DFT results

Compound  Space group  Theory  Remark  Result
CaPdAuGe  P4/nmm  r2SCAN meta-GGA  -  average Bader charge of Ca 1.43 e; average Bader charge of Pd -0.54 e; average Bader charge of Au -0.83 e; average Bader charge of Ge -0.07 e
PuH2Cl8  P-1  r²SCAN+rVV10  -  net magnetic moment μ 0.18 μB/atom
Mg2Rh5AlB2  P4/mbm  r2SCAN meta-GGA  -  volume-normalized absorption cross section of a small nanosphere in water (400–700 nm) 19 μm²/μm³; volume-normalized absorption cross section of a small nanosphere in water (700–1350 nm) 7.2 μm²/μm³
Li3Mn2O5  P-1  HSE06 hybrid DFT  -  calculated band gap 2.74 eV
Fe3V(PO4)4  Pm  r²SCAN+U  -  shear modulus μ 53.0 GPa; elastic modulus 124 GPa; Poisson's ratio σ 0.17; ρ 3.59 g/cm3; hydrostatic bulk modulus 60.9 GPa; elastic anisotropy (universal index) 0.30
Ag3Au6Al  P2_1/m  r2SCAN meta-GGA  -  4d-projected local density of states at the Fermi level per eV per silver atom 0.043; 5d-projected local density of states at the Fermi level per eV per gold atom 0.087; 3p-projected local density of states at the Fermi level per eV per aluminum atom 0.39
TiCoPtAl  F-43m  r2SCAN meta-GGA  metallic, and in good metals electrons carry most of the heat  B/G 2.09; longitudinal wave velocity 5.62 km/s; transverse wave speed cT 3.04 km/s; mean sound velocity vm 3.39 km/s; ΘD 419 K; minimum lattice contribution to the thermal conductivity 1.1 W/m·K
C2H8NO6P  P2_1/c  r²SCAN+rVV10  -  calculated minimum direct energy gap 5.79 eV